{"compound": "tetragonal AgZn3 (112) surface", "space_group": "P-4m2, no. 115", "method": "DFT (r2SCAN)", "E_surf [J/m2]": 1.0}
{"compound": "Li2MgSi4Se2S2", "space_group": "P-3m1", "system": "(0001) surface", "method": "r2SCAN+rVV10", "E_surf [J/m2]": 0.3}
{"compound": "tetragonal Ti2Co2SnSe (001) surface", "space_group": "P-4m2, no. 115", "system": "no spin", "method": "DFT (r2SCAN)", "remark": "may be polar", "E_surf [J/m2]": 2.0}
{"compound": "monoclinic Ba3CaMg5Bi6 (401) surface", "space_group": "Cm, no. 8", "method": "DFT (r2SCAN)", "remark": "may be polar", "E_surf [J/m2]": 0.5}
{"compound": "BeCdAs4", "space_group": "F222", "system": "(110) surface", "method": "r2SCAN+rVV10", "E_surf [J/m2]": 0.8}
{"compound": "triclinic BP3O6N2 (11-2) surface", "space_group": "P1, no. 1", "method": "DFT (r2SCAN)", "E_surf [J/m2]": 1.1}
{"compound": "rhombohedral Ga2BP3N8 (0001) surface", "space_group": "R3, no. 146", "method": "DFT (r2SCAN)", "remark": "may be polar", "E_surf [J/m2]": 2.1}
{"compound": "hexagonal LuTa7O19 (10-10) surface", "space_group": "P-6c2, no. 188", "method": "DFT (r2SCAN)", "E_surf [J/m2]": 1.2}
{"compound": "hexagonal CrTc2C2 (10-13) surface", "space_group": "P6_3/mmc, no. 194", "system": "no spin", "method": "DFT (r2SCAN)", "E_surf [J/m2]": 3.4}
{"compound": "tetragonal CsAsTe (201) surface", "space_group": "P-42_1c, no. 114", "method": "r2SCAN+rVV10", "E_surf [J/m2]": 0.3}
{"compound": "ZnN2O2F4", "space_group": "C2/m", "system": "(001) surface", "method": "r2SCAN+rVV10", "E_surf [J/m2]": 0.3}
{"compound": "monoclinic Pb4HfSn2TeO13 (001) surface", "space_group": "P2_1, no. 4", "method": "DFT (r2SCAN)", "E_surf [J/m2]": 1.0}
{"compound": "Mo", "space_group": "Im-3m", "system": "(310) surface", "experimental value": "Mo (Im-3m): mean surface energy 1.96 J/m² (solid-vapor, at the melting point)", "method": "DFT (r2SCAN)", "E_surf [J/m2]": 3.4}
{"compound": "orthorhombic BaBe8As2P4 (017) surface", "space_group": "Immm, no. 71", "method": "r2SCAN+rVV10", "E_surf [J/m2]": 0.7}
{"compound": "tetragonal ordered AlAs0.5P0.5 (112) surface", "space_group": "P-4m2, no. 115", "method": "DFT (r2SCAN)", "E_surf [J/m2]": 0.9}
{"compound": "rhombohedral Y2Cu3Zn14 (12-32) surface", "space_group": "R-3m, no. 166", "method": "DFT (r2SCAN)", "E_surf [J/m2]": 1.4}
{"compound": "trigonal Cu2AgSi3P3S3 (10-10) surface", "space_group": "P31m, no. 157", "method": "DFT (r2SCAN)", "E_surf [J/m2]": 0.6}
{"compound": "CrHfSbO6", "space_group": "P42nm", "system": "(210) surface", "method": "r2SCAN+U", "remark": "may be polar", "E_surf [J/m2]": 1.7}
{"compound": "monoclinic Li3NiIr5Zn (100) surface", "space_group": "Cm, no. 8", "system": "no spin", "method": "DFT-PBEsol", "E_surf [J/m2]": 1.8}
{"compound": "monoclinic RbInSb4 (10-1) surface", "space_group": "C2, no. 5", "method": "r2SCAN+rVV10", "E_surf [J/m2]": 0.4}
{"compound": "FeNi3B2", "space_group": "Fmm2", "system": "(130) surface", "method": "DFT (r2SCAN)", "E_surf [J/m2]": 2.4}
{"compound": "BaPd2Sb2", "space_group": "P4/nmm", "system": "(113) surface", "method": "DFT (r2SCAN)", "E_surf [J/m2]": 0.7}
{"compound": "TaW2Si5", "space_group": "P4/mmm", "system": "(104) surface", "method": "DFT (r2SCAN)", "E_surf [J/m2]": 1.9}
{"compound": "tetragonal Ta2BeB2 (201) surface", "space_group": "P4/mbm, no. 127", "method": "DFT (r2SCAN)", "E_surf [J/m2]": 2.6}